Calculated properties

At the HSE06 on r2SCAN geometries level, an O atom (bonded to 1 In and 2 Ga; 3.97 Å from the defect) at interstitial H (charge -1; as a hydroxyl; nearest metals Zn at 2.6 Å, In at 2.8 Å, In at 2.8 Å, Zn at 2.9 Å and Zn at 3.1 Å) in amorphous InGaZnO4 of low density (4.75 g/cm³) (remark: such values missed their lab check; a learned potential made the glass; it may ionize in a larger cell; metals trap two of the electrons, and in HSE06 such forms are almost never as stable as charge +1) shows a ¹⁷O C_Q of 5.55 MHz. At the transition-state theory on HSE06-D3(BJ)//r2SCAN+rVV10 level, isopropoxodimethylaluminium adsorbed on a full inhibitor layer of acetic acid (bound by AcOH + OH* → C2H3O2* + H2O; 5.4 per nm²), less one molecule per cell, on amorphous Al2O3 with 7.2 OH per nm² (1.11 nm² cell, gas at 10 Pa) (remark: not checked against measurements; one patch of a glass that a learned potential made; the reference layer relaxed to a lower form; the slab has a lower form; with estimated vibrations) shows a log10 of the equilibrium fractional coverage of the molecular (non-dissociated) precursor state at 250 °C, ignoring its reactions of -2.0. At the rev-vdW-DF2 on r2SCAN+rVV10 geometries level, individual Sb atom on a free-standing 1H-WS$_2$ membrane with a single-atom W vacancy (remark: not checked against measurements; assumes that the spin changes freely; leaving the opening costs more) shows a permeation barrier across the sheet, referenced to the lowest-energy site of 2.28 eV. At the HSE06 ΔSCF level, an N atom (bonded to 1 Si at 1.88 Å, 1 Al at 1.89 Å and 2 Ga at 1.98 to 2.04 Å; 5.2 Å from the defect's centre; 0.7 Å into the Al0.25Ga0.75N from the interface at the N face (000-1) of Al0.25Ga0.75N) at an N vacancy (charge -1; 1.8 Å into the amorphous Si3N4 from the interface at the N face (000-1) of Al0.25Ga0.75N) in a stack of Si$_3$N$_4$/Al$_{0.25}$Ga$_{0.75}$N system (polar Al$_{0.25}$Ga$_{0.75}$N orientations) (remark: atoms' shifts narrowly missed their lab check; one small model of the interface) shows a N 1s XPS peak shift towards higher binding energy from the mean peak position inside defect-free Al$_{0.25}$Ga$_{0.75}$N of 0.51 eV. According to r2SCAN-D4/SMD//B3LYP-D4 with no outer waters, [Au(H$_2$O)$_4$]³⁺(aq) + C$_6$H$_5$N$_3$(aq) ⇌ [Au(C$_6$H$_5$N$_3$)(H$_2$O)$_3$]³⁺(aq) + H$_2$O (ligand, in any protonation state: benzotriazole) (remark: the same calculation in ωB97M-V/SMD missed its lab check; the method's mean absolute error on like measurements is 8.8 log units) has a binding constant expressed as log10 K at 25 °C of 13.0. According to r2SCAN+rVV10, a loss peak (mostly the O-H stretch of OH bonded to Si) in the infrared difference spectrum (after less before, reacting groups only, field normal to the surface, 20 cm-1 line width) of the step O-H* + Si(nPr)(OMe)3 → O-Si(nPr)(OMe)2* + MeOH on hydroxylated (101) face of α-cristobalite SiO$_2$ with 4.9 OH nm⁻² present as single silanols (simulation cell of 1.6 nm²) (remark: such values missed their lab check in r2SCAN+rVV10; the product may have lower forms) has a ν̃_harm of 3773 1/cm. According to PBEsol on r2SCAN+rVV10 geometries, a perovskite-type SrTiO$_3$/BaTiO$_3$ superlattice with (001) interfaces (1 and 1 cation planes in turn, stress-free, space group Cm, pseudocubic axes a ≤ b) (remark: this method missed its lab check) has an ion-clamped dielectric constant in the a direction of 6.11, a high-frequency dielectric constant along b of 6.11 and a high-frequency dielectric constant along c of 6.14. At the ωB97M-V/C-PCM//B3LYP-D4 level, the aqueous cleavage of the Si-Si bond of Si(SiH3)(PH2)(OH)-SiH3 (a cluster model of silicon with phosphorus) by water (associative route in pure H₂O, 3 explicit waters in addition to the reactants) (remark: this method missed its lab check) shows a relative Gibbs energy of the pre-reactive complex (25 °C, separated reactants as zero) of 16.3 kJ/mol, a Gibbs free energy change for forming the intermediate adduct from the separated reactants at 25 °C of 105.6 kJ/mol, a Gibbs free energy of TS2 (Si–Si cleavage with 2 H transfers) relative to the separated reactants at 25 °C of 117.7 kJ/mol and a product-complex free energy at 25 °C, referenced to the free reactants of -79.0 kJ/mol. At the HSE06 ΔSCF level, an O atom (bonded to 3 Hf at 2.04 to 2.11 Å; 4.2 Å from the defect's centre; 1.6 Å into the amorphous HfO2 from the interface) at interstitial H (charge +1; 4.6 Å into the amorphous HfO2 from the interface) in a stack of a-HfO$_2$ on a-SiO$_2$ (remark: atoms' shifts narrowly missed their lab check; one small model of the interface) shows an O 1s core-electron binding energy shift (ΔCEBE), zeroed at the interior average of the amorphous HfO$_2$ film without the defect of 0.79 eV. At the ωB97M-V//ωB97X-D3(BJ) level, gaseous Mo(OH)2⁻ (quartet, anion of: dihydroxomolybdenum) shows a quartet-to-sextet electronic energy change of 0.37 eV. At the r2SCAN on r2SCAN+rVV10 geometries level, a surface Hf atom (bonded to 6 O, and to F of the adsorbate; 0.9 Å below the adsorbate-free surface's top heavy atom; one of 3 alike) beside reacted F2 (split into 2 × F (on Hf)) on clean m-HfO$_2$(-111) (θ = 0.76 nm⁻²) (remark: other products may be lower) shows a ground-state partial charge on Hf from Bader analysis of 2.65 e, a Bader charge on core-ionised Hf, counting the hole's positive charge of 2.79 e and an initial-state Hf 4f7/2 CLS range over like atoms (max − min) of 0.31 eV. According to PBEsol, the Σ19 (331) twin boundary in B20 CoSi (remark: not checked against measurements; the boundary was relaxed in a higher electronic state) has a grain boundary energy of 1.634 J/m2.